Simulation summary

Sn substituting for Ga, with H added, near the a-Al2O3/a-InGa3Zn2O8 interface, 0.7 Å into the amorphous InGa3Zn2O8 from interface 1; HSE (remark: one site in one model; an unsure charge correction; not checked against measurements); H binding energy relative to interstitial H 5.5 Å into a-InGa3Zn2O8, positive if bound, EF at the VBM of a-InGa3Zn2O8 0.17 eV; hydrogen binding energy with respect to interstitial H 5.5 Å into amorphous InGa3Zn2O8 (positive = bound), Fermi level in the middle of the amorphous InGa3Zn2O8 band gap 0.17 eV